## LaRh2Ga (Pmmn)
DFT (r2SCAN) results
ΔHf: -0.79 eV per atom

## ScTe2 (Cmcm)
hybrid DFT (HSE06) results
theoretical VBM–CBM gap: 0.00 eV

## NiPt5Sb (P4/mmm)
DFT (r2SCAN) results
log-log slope of magnetic moment versus volume: 2.17
modulus of hydrostatic compression: 198 GPa

## Ti3Rh12Sn (P4/mmm)
DFT (r2SCAN) results
number of 5p electrons per tin atom in filled states: 2.5
occupied Sn 5p band center relative to the Fermi level: -4.40 eV

## KPbRhCl6 (P-31c)
r2SCAN+rVV10 results
energy above the ground-state hull: 66 meV/atom
cohesive energy: 3.33 eV per atom
density: 3.66 g/cm^3
formation energy E_f calculated with spin–orbit coupling (SOC): -1.329 eV per atom

## Na(H3PO4)(HSO4) (P21)
r2SCAN+rVV10 results
bulk modulus K: 30 GPa

## Mn3Ni12Sb (P4/mmm)
DFT (r2SCAN) results
average net Bader charge per Mn atom: 0.68 e
average net Bader charge per Ni atom: -0.20 e
average net Bader charge per Sb atom: 0.32 e

## TiV6W (Amm2)
DFT (r2SCAN) results
magnitude of the spin contribution to the titanium magnetic moment in the presence of SOC: 0.16 μ_B